Simulation summary

Q: What does DFT (r2SCAN) give for D03 trimanganese silicide?
A: The Mn 3d orbital occupancy per atom is 5.9, the normalized first moment of the occupied Mn 3d projected density of states about E_F is -2.58 eV, the Si 3p orbital occupancy per atom is 3.2 and the normalized first moment of the occupied Si 3p projected density of states about E_F is -4.72 eV.